First-principles data

- MgCdCl4 in P2/m, temperature: 300: HSE06+D3 lattice thermal conductivity along the most conductive direction at room temperature from the Boltzmann transport equation with HSE06 4.15 W/mK, direction-averaged LTC in the isotopically pure limit at room temperature (phonon BTE at the HSE06 level) 2.80 W/mK, fraction of the scattering of heat-carrying phonons arising from four-phonon (4ph) processes in an HSE06 Boltzmann transport calculation at room temperature 10.0 %, cutoff MFP giving half of the total lattice thermal conductivity at room temperature by the BTE with the HSE06 hybrid functional 22.9 nm, a-axis lattice thermal conductivity at room temperature (BTE, HSE06) 3.13 W/mK, HSE06 phonon thermal conductivity in the b direction at room temperature from Boltzmann transport theory 4.15 W/mK
- MgV2O3 in #164, temperature: 300: r2SCAN+U four-phonon scattering fraction for heat-carrying modes at room temperature from the Boltzmann transport equation with r2SCAN+U 10.9 %, phonon mean free path at 50% cumulative lattice thermal conductivity at room temperature (BTE, r2SCAN+U) 32.2 nm
- MgZn2As2 in #164, temperature: 600, bands: hse06, carriers: electrons, doping: 19: AMSET without the carriers' screening of phonons (r2SCAN's bands fitted to HSE06's, with spin-orbit coupling) Seebeck coefficient calculated with AMSET at 600 K and an electron concentration of 10¹⁹ cm⁻³ -318 μV K⁻¹, AMSET power factor at 600 K and optimal electron doping 30.8 μW/(cm K²), peak n-type thermoelectric power factor S²σ at 600 K along the most favorable axis, from AMSET 31.6 μW/(cm K²), AMSET peak σS² along the most favourable axis divided by σS² along the least favourable axis at equal n-type doping and 600 K 1.1, maximum n-type thermoelectric figure of merit at 600 K for an assumed κ_L 1.01
- SrThAs2 in R-3m: DD-RSH-CAM with spin-orbit coupling theoretical energy by which the lowest direct gap exceeds the band gap with the DD-RSH-CAM functional 0.41 eV
- (101)-oriented Zr5Mo surface in #12: DFT (r2SCAN) surface energy per unit area 1.8 J/m²
- SrPd2Al2 in I4/mmm: DFT (r2SCAN) bulk modulus B_0 71 GPa
- K8Bi3Ta5O24 in R3m, start: r²SCAN, carriers: electrons: G0W0@r2SCAN, with spin-orbit coupling where it matters, averaged at 300 K, over all directions average electron effective mass (G0W0) 0.29 m0
- Cs2Pd3SnSe6 in R-3m: r2SCAN+rVV10 formation energy -0.8 eV/atom